Calculated properties

* CuGaSe2, doped with 10^18 cm⁻³ Na, grown at 575 °C with anion share 0.9 and copper share 0.9: VASP (PBEsol) dopant chemical potential relative to saturation -0.122 eV
* Ba2Ca9Sb6 (No. 162): PBE magnetic moment per atom 0.00 μB/atom
* Ca-first Sc3Si5/Si interface with 1/3 In in plane 2 and a doping concentration of 3 × 10²⁰ cm⁻³: our DFT code (LDA) Schottky barrier height for electrons 0.426 eV, separation work 2.51 J m-2, Fermi level depth in the slab's bands 0.00 eV, log10 of ρc for the p-type contact -9.12 Ω cm²
* (Cd, Te) co-doped AlAs–20% InAs (10^19 cm⁻³ Cd, 10^18.7 cm⁻³ Te) grown at 900 °C and anion share 0.85: our DFT code (r²SCAN) (remark: in holes, at the solubility limit) log10 doping limit (cm⁻³) 19.31